First-principles data

SnSiO4 (P2), neutral O vacancy (site 4 of 6), 36-atom cell, from the pure elements
functional: DFT-PBE
remark: doubtful: it includes the strain energy of another functional's geometry
ΔE_f: 1.74 eV

ordered In0.375Ga0.625As (Amm2, No. 38), neutral Ga vacancy (site 3 of 3), 32-atom cell, μ_i = μ_i(pure element)
functional: WC
remark: doubtful: it includes the strain energy of another functional's geometry
ΔE_f: 2.75 eV

Pt5InP (P4/mmm, No. 123), neutral O in an interstitial position, 28-atom cell, μ_i = μ_i(pure element)
functional: MACE-MPA-0 (machine-learned potential)
ΔE_f: 1.21 eV

AuGaGeTe4 (I-4, No. 82), neutral Te on the Au site, 35-atom cell, μ_i = μ_i(pure element)
functional: SevenNet-l3i5 (machine-learned potential)
ΔE_f: 1.08 eV

TiTaSi2 (Immm), neutral Ta-on-Ti antisite, under +1% of biaxial strain in the (010) plane (on the ordered crystal's own axes), 32-atom cell, from the pure elements
functional: DFT-PBEsol
remark: doubtful: it includes the strain energy of another functional's geometry
ΔE_f: 0.66 eV

ordered WGe0.5Si1.5 (Pm, No. 6), neutral Si on the W site (next to 2 Ge and 8 Si), 24-atom cell, μ_i = μ_i(pure element)
functional: r²SCAN+rVV10
remark: doubtful: it includes the strain energy of another functional's geometry
ΔE_f: 5.11 eV

MnSe (P-3m1, No. 164), neutral O in an interstitial position, supercell of 36 atoms, under selenium-rich conditions
functional: revTPSS
remark: doubtful: it includes the strain energy of another functional's geometry
ΔE_f: 0.02 eV

GeSb2Se2Te2 (R3m, No. 160), neutral Sb on the Te site (6-fold site), 28-atom cell, μ_i = μ_i(pure element)
functional: r²SCAN+rVV10
remark: doubtful: it includes the strain energy of another functional's geometry
ΔE_f: -0.67 eV